First-principles data

aqueous [GeCl2(OH)3]⁻, trigonal bipyramidal, singlet / ωB97M-V/SMD//B3LYP-D4 with no outer waters / lowest Wiberg bond order from Ge to Cl: 0.42 / highest Wiberg bond order from Ge to Cl: 0.70 / Wiberg bond order from Ge to hydroxide: 0.74